We ran PBE on Zr$_{3}$TiGaAl$_{3}$ (Pm) and found that its mean distance from Ti to its 12 nearest neighbours is 2.922 Å and its mean distance from Zr to its 12 nearest neighbours is 2.984 Å.
When TiNb$_{2}$TaAl$_{8}$ (Cm) is calculated with PBEsol, the mean distance from Ti to its 12 nearest neighbours is 2.826 Å and the mean distance from Nb to its 12 nearest neighbours is 2.838 Å.
When ZrTiNb$_{2}$B$_{8}$ (Cmmm) is calculated with r2SCAN, the mean distance from Ti to its 12 nearest neighbours is 2.436 Å.